{"formula": "cinnabar-type HgSe", "sg": "P3221", "measured": "HgSe (F-43m): band gap 0.0 eV (zero-gap material)", "xc": "HSE06+D3(BJ)", "calculated maximum gap around the Fermi energy [eV]": 1.207, "calculated energy separation between the highest filled and lowest empty states [eV]": 1.207}
{"formula": "vanadium(IV) sulfide (VS2)", "sg": "Cmce, no. 64", "case": "two-dimensional structure, N = 4 layers", "xc": "rev-vdW-DF2", "net spin moment [μ_B/atom]": 0.25}
{"formula": "ScZrZn3", "sg": "Cmcm, no. 63", "case": "(001) surface, thickness t = 8.5 Å", "xc": "PBEsol", "surface energy per unit area [J m-2]": 1.71}
{"formula": "Co2Pt2Cu", "sg": "Imm2, no. 44", "case": "(110) surface, thickness t = 8.5 Å", "xc": "PBEsol", "surface energy per unit area [J m-2]": 1.90}
{"formula": "NbCu2", "sg": "P6/mmm, no. 191", "case": "hafnium-on-niobium substitution, site fraction 1/12", "xc": "PBEsol", "energy of substitution [eV]": -0.49}
{"formula": "Pd8As2P", "sg": "C2/m", "case": "(100) surface, 13.5 Å film", "xc": "PET-MAD-S 1.6 (machine-learned potential)", "surface energy per unit area [J m-2]": 1.10}
{"formula": "PtSe", "sg": "P42/m, no. 84", "xc": "PBEsol", "V/N [Å^3/atom]": 19.5}
{"formula": "beta-cristobalite SiO2", "sg": "I-42d", "measured": "SiO2 (amorphous): Poisson's ratio 0.17 (glass), longitudinal speed of sound 5.97 km/s (fused silica), transverse speed of sound 3.76 km/s, Debye temperature 495 K (from elastic constants, low-temperature limit)", "xc": "MACE-MPA-0 (machine-learned potential)", "elastic stiffness c44 [GPa]": 21.23, "ν_H": 0.069, "isotropic aggregate V_P [km/s]": 5.559, "polycrystalline shear wave velocity [km/s]": 3.783, "θ_D^el [K]": 489.4}
{"formula": "skippenite (Bi2Se2Te)", "sg": "R-3m, no. 166", "case": "germanium-on-selenium substitution, site fraction 1/14", "xc": "PET-OMAD-S+D3(BJ) (machine-learned potential)", "energy of substitution [eV]": 1.28}
{"formula": "SrPd2ZnAl", "sg": "I-4m2, no. 119", "xc": "PET-OMat-S (machine-learned potential)", "V/N [Å^3/atom]": 20.5}
{"formula": "IrCo3Si2", "sg": "Pmc21, no. 26", "case": "neutral iridium on the cobalt site (next to 4 Si), 24-atom supercell, referenced to the pure elements", "xc": "r2SCAN+rVV10", "remark": "doubtful: it includes the strain energy of another functional's geometry", "defect formation energy [eV]": -0.02}
{"formula": "Hf2Nb3C5", "sg": "C2/m, no. 12", "case": "titanium-on-niobium substitution (site 1 of 2), site fraction 1/9", "xc": "r²SCAN", "density of states within about 0.4 eV of the Fermi energy [states/eV per atom]": 0.273}